Simulation summary

r²SCAN predicts that Sc2Ag2Zn15 (space group R-3m) has an occupation n_3d per Sc atom of 2.3, a normalized first moment of the occupied Sc 3d projected density of states about E_F of -1.56 eV, an occupation n_4d per Ag atom of 9.9, a normalized first moment of the occupied Ag 4d projected density of states about E_F of -5.35 eV, an occupation n_3d per Zn atom of 10 and a normalized first moment of the occupied Zn 3d projected density of states about E_F of -7.82 eV.

r²SCAN gives B2Fe5GaTi2 (space group P4/mbm) an occupation n_4p per Ga atom of 2.6, a normalized first moment of the occupied Ga 4p projected density of states about E_F of -3.83 eV, an occupation n_2p per B atom of 2.7 and a normalized first moment of the occupied B 2p projected density of states about E_F of -4.30 eV.

r²SCAN+rVV10 predicts that Fr4CrS4 (space group P42/nmc) has an occupation n_3d per Cr atom of 4.8, a VBM-referenced center of mass of the occupied Cr 3d partial DOS of -2.48 eV, an occupation n_3p per S atom of 5.0 and a VBM-referenced center of mass of the occupied S 3p partial DOS of -2.00 eV.

r²SCAN+U+rVV10 gives KNiBr3 (space group Pnma) an occupation n_3p per K atom of 6.0, a VBM-referenced center of mass of the occupied K 3p partial DOS of -12.19 eV, an occupation n_3d per Ni atom of 8.3, a VBM-referenced center of mass of the occupied Ni 3d partial DOS of -3.51 eV, an occupation n_4p per Br atom of 5.6 and a VBM-referenced center of mass of the occupied Br 4p partial DOS of -1.75 eV.

r²SCAN+rVV10 gives ordered Hg0.5Zn0.5Se (space group Pnma) an occupation n_5d per Hg atom of 9.9, a VBM-referenced center of mass of the occupied Hg 5d partial DOS of -6.73 eV, an occupation n_3d per Zn atom of 10, a VBM-referenced center of mass of the occupied Zn 3d partial DOS of -6.78 eV, an occupation n_4p per Se atom of 5.0 and a VBM-referenced center of mass of the occupied Se 4p partial DOS of -2.58 eV.

r²SCAN+rVV10 gives NaYIn2Br6 (space group R3) an occupation n_4d per Y atom of 1.7, an occupation n_5s per In atom of 2.0, a VBM-referenced center of mass of the occupied In 5s partial DOS of -2.01 eV, an occupation n_5p per In atom of 0.8, an occupation n_4p per Br atom of 5.4 and a VBM-referenced center of mass of the occupied Br 4p partial DOS of -2.08 eV.

r²SCAN gives AuN2Sc3 (space group P6_3/mmc) an occupation n_5d per Au atom of 9.6, a normalized first moment of the occupied Au 5d projected density of states about E_F of -4.76 eV, an occupation n_3d per Sc atom of 1.6, a normalized first moment of the occupied Sc 3d projected density of states about E_F of -3.17 eV, an occupation n_2p per N atom of 4.3 and a normalized first moment of the occupied N 2p projected density of states about E_F of -3.98 eV.

r²SCAN+rVV10 gives KAgCdSe2 (space group Cmme) an occupation n_4p per Se atom of 5.1 and a VBM-referenced center of mass of the occupied Se 4p partial DOS of -2.01 eV.

r²SCAN predicts that LuScO3 (space group Pnma) has an occupation n_5d per Lu atom of 1.2, a VBM-referenced center of mass of the occupied Lu 5d partial DOS of -2.33 eV, an occupation n_4f per Lu atom of 14, a VBM-referenced center of mass of the occupied Lu 4f partial DOS of -1.75 eV, an occupation n_3d per Sc atom of 1.2 and a VBM-referenced center of mass of the occupied Sc 3d partial DOS of -2.36 eV.

r²SCAN+U predicts that MgMoO6Sc2 (space group P1) has an occupation n_3d per Sc atom of 1.2, a VBM-referenced center of mass of the occupied Sc 3d partial DOS of -3.90 eV, an occupation n_4d per Mo atom of 3.7, a VBM-referenced center of mass of the occupied Mo 4d partial DOS of -3.66 eV, an occupation n_2p per O atom of 5.1 and a VBM-referenced center of mass of the occupied O 2p partial DOS of -3.43 eV.

r²SCAN gives Sc6Sb2AsSe3 (space group C2/m) an occupation n_3d per Sc atom of 1.9, a normalized first moment of the occupied Sc 3d projected density of states about E_F of -3.04 eV, an occupation n_5s per Sb atom of 1.6, a normalized first moment of the occupied Sb 5s projected density of states about E_F of -10.04 eV, an occupation n_5p per Sb atom of 4.0 and a normalized first moment of the occupied Sb 5p projected density of states about E_F of -3.05 eV.

r²SCAN gives Ti2Ta3Ge3 (space group P63/mcm) an occupation n_3d per Ti atom of 3.0, a normalized first moment of the occupied Ti 3d projected density of states about E_F of -1.85 eV, an occupation n_5d per Ta atom of 4.1, a normalized first moment of the occupied Ta 5d projected density of states about E_F of -2.36 eV, an occupation n_4s per Ge atom of 1.3 and a normalized first moment of the occupied Ge 4s projected density of states about E_F of -9.60 eV.

r²SCAN+rVV10 gives C6H8Be2F6N4 (space group C2/c) an occupation n_2p per C atom of 2.8, a VBM-referenced center of mass of the occupied C 2p partial DOS of -5.38 eV, an occupation n_2p per N atom of 3.4, a VBM-referenced center of mass of the occupied N 2p partial DOS of -6.69 eV, an occupation n_1s per H atom of 0.6 and a VBM-referenced center of mass of the occupied H 1s partial DOS of -7.84 eV.

r²SCAN predicts that Eu2O6SbSc (space group Fm-3m) has an occupation n_5s per Sb atom of 0.6, a VBM-referenced center of mass of the occupied Sb 5s partial DOS of -11.38 eV, an occupation n_5p per Sb atom of 1.0, a VBM-referenced center of mass of the occupied Sb 5p partial DOS of -8.27 eV, an occupation n_2p per O atom of 5.0 and a VBM-referenced center of mass of the occupied O 2p partial DOS of -5.86 eV.

r²SCAN+U gives TlWF6 (space group P-1) an occupation n_6s per Tl atom of 2.0, a VBM-referenced center of mass of the occupied Tl 6s partial DOS of -3.11 eV, an occupation n_6p per Tl atom of 0.3, a VBM-referenced center of mass of the occupied Tl 6p partial DOS of -5.53 eV, an occupation n_5d per W atom of 2.9 and a VBM-referenced center of mass of the occupied W 5d partial DOS of -5.83 eV.

r²SCAN predicts that ZrNiPt6 (space group C2/m) has an occupation n_4d per Zr atom of 2.9, a normalized first moment of the occupied Zr 4d projected density of states about E_F of -3.43 eV, an occupation n_3d per Ni atom of 8.7, a normalized first moment of the occupied Ni 3d projected density of states about E_F of -1.92 eV, an occupation n_5d per Pt atom of 9.0 and a normalized first moment of the occupied Pt 5d projected density of states about E_F of -3.35 eV.

r²SCAN+rVV10 gives BrIn (space group I4_1/amd) an occupation n_5s per In atom of 1.8, a VBM-referenced center of mass of the occupied In 5s partial DOS of -3.45 eV, an occupation n_5p per In atom of 1.0, an occupation n_4p per Br atom of 5.3 and a VBM-referenced center of mass of the occupied Br 4p partial DOS of -3.41 eV.

r²SCAN predicts that NiPd5Al2 (space group Pbam) has an occupation n_3d per Ni atom of 8.7, a normalized first moment of the occupied Ni 3d projected density of states about E_F of -1.89 eV, an occupation n_4d per Pd atom of 9.3, a normalized first moment of the occupied Pd 4d projected density of states about E_F of -3.21 eV, an occupation n_3p per Al atom of 2.0 and a normalized first moment of the occupied Al 3p projected density of states about E_F of -4.09 eV.

r²SCAN gives La3Ge4Si2 (space group C2/m) an occupation n_4p per Ge atom of 2.7, a normalized first moment of the occupied Ge 4p projected density of states about E_F of -3.48 eV, an occupation n_3p per Si atom of 2.7 and a normalized first moment of the occupied Si 3p projected density of states about E_F of -3.57 eV.

r²SCAN gives Au2F8Pt (space group P2_1/c) an occupation n_5d per Pt atom of 7.4, a VBM-referenced center of mass of the occupied Pt 5d partial DOS of -4.08 eV, an occupation n_5d per Au atom of 9.2, a VBM-referenced center of mass of the occupied Au 5d partial DOS of -2.22 eV, an occupation n_2p per F atom of 5.5 and a VBM-referenced center of mass of the occupied F 2p partial DOS of -4.31 eV.

r²SCAN predicts that AuCa4InPb2 (space group R-3m) has an occupation n_6s per Pb atom of 1.8, a normalized first moment of the occupied Pb 6s projected density of states about E_F of -8.84 eV, an occupation n_6p per Pb atom of 3.8 and a normalized first moment of the occupied Pb 6p projected density of states about E_F of -1.87 eV.

r²SCAN+U+rVV10 gives RbTlCuCl4 (space group P21/m) an occupation n_4p per Rb atom of 6.0, a VBM-referenced center of mass of the occupied Rb 4p partial DOS of -8.97 eV, an occupation n_6s per Tl atom of 1.9, a VBM-referenced center of mass of the occupied Tl 6s partial DOS of -2.80 eV, an occupation n_6p per Tl atom of 0.7 and an occupation n_3d per Cu atom of 9.3.

r²SCAN gives BaPdSn3 (space group I4mm) an occupation n_5p per Sn atom of 2.8 and a normalized first moment of the occupied Sn 5p projected density of states about E_F of -2.80 eV.

r²SCAN gives Al3CuSe5 (space group P1) an occupation n_3d per Cu atom of 9.8, a VBM-referenced center of mass of the occupied Cu 3d partial DOS of -1.10 eV, an occupation n_3p per Al atom of 1.6, an occupation n_4p per Se atom of 4.6 and a VBM-referenced center of mass of the occupied Se 4p partial DOS of -3.18 eV.

r²SCAN+rVV10 predicts that C13H16Ru (space group P-1) has an occupation n_4d per Ru atom of 6.9, a VBM-referenced center of mass of the occupied Ru 4d partial DOS of -1.10 eV, an occupation n_2p per C atom of 3.1, a VBM-referenced center of mass of the occupied C 2p partial DOS of -5.79 eV, an occupation n_1s per H atom of 0.7 and a VBM-referenced center of mass of the occupied H 1s partial DOS of -6.28 eV.

r²SCAN+U predicts that BaCaNiF6 (space group P-31c) has an occupation n_5p per Ba atom of 5.9, a VBM-referenced center of mass of the occupied Ba 5p partial DOS of -9.59 eV, an occupation n_3d per Ni atom of 8.1, a VBM-referenced center of mass of the occupied Ni 3d partial DOS of -1.33 eV, an occupation n_2p per F atom of 5.8 and a VBM-referenced center of mass of the occupied F 2p partial DOS of -2.37 eV.

r²SCAN+rVV10 predicts that CdGaRb2Sb2 (space group Ibam) has an occupation n_4p per Ga atom of 1.9, an occupation n_5s per Sb atom of 1.7, a normalized first moment of the occupied Sb 5s projected density of states about E_F of -9.36 eV, an occupation n_5p per Sb atom of 4.1 and a normalized first moment of the occupied Sb 5p projected density of states about E_F of -2.55 eV.

r²SCAN+rVV10 gives C8H4FNO2 (space group P21/c) an occupation n_2p per C atom of 2.5, a VBM-referenced center of mass of the occupied C 2p partial DOS of -5.09 eV, an occupation n_1s per H atom of 0.6, a VBM-referenced center of mass of the occupied H 1s partial DOS of -5.96 eV, an occupation n_2p per O atom of 4.6 and a VBM-referenced center of mass of the occupied O 2p partial DOS of -3.90 eV.

r²SCAN gives La2Pd3Si4Zn (space group P-4m2) an occupation n_3d per Zn atom of 9.9, a normalized first moment of the occupied Zn 3d projected density of states about E_F of -7.56 eV, an occupation n_3p per Si atom of 3.0 and a normalized first moment of the occupied Si 3p projected density of states about E_F of -3.19 eV.

r²SCAN predicts that Au3Ca2CuGa4 (space group P-4m2) has an occupation n_3d per Cu atom of 9.7, a normalized first moment of the occupied Cu 3d projected density of states about E_F of -3.10 eV, an occupation n_5d per Au atom of 9.6, a normalized first moment of the occupied Au 5d projected density of states about E_F of -5.34 eV, an occupation n_4s per Ga atom of 1.4 and a normalized first moment of the occupied Ga 4s projected density of states about E_F of -6.50 eV.

r²SCAN+rVV10 predicts that CsRbVS3 (space group C2/m) has an occupation n_3p per S atom of 4.8 and a VBM-referenced center of mass of the occupied S 3p partial DOS of -2.80 eV.

r²SCAN+rVV10 gives C5H9ErN2O8 (space group C222_1) an occupation n_2p per C atom of 2.0, a VBM-referenced center of mass of the occupied C 2p partial DOS of -5.55 eV, an occupation n_2p per O atom of 4.7 and a VBM-referenced center of mass of the occupied O 2p partial DOS of -2.63 eV.